Calculated properties

1. Hf₅Se₈ (C2/m): r2SCAN+rVV10 heat of formation -1.48 eV per atom
2. CuNb₂HS₄ (Pmma): HSE06+D3 theoretical bandgap 0.99 eV